| Crystal | Space group | Theory | Shear modulus [GPa] | Young's modulus [GPa] | Poisson ratio | Density [g/cm³] | Hydrostatic bulk modulus [GPa] | Universal anisotropy index |
|---|---|---|---|---|---|---|---|---|
| orthorhombic Ca2BiO4 | Pbam | r2SCAN | 55.3 | 142 | 0.29 | 5.86 | 110 | 0.39 |
| monoclinic Tb2Fe2Si2C | C2/m | r2SCAN | 77.8 | 188 | 0.21 | 7.49 | 107 | 0.46 |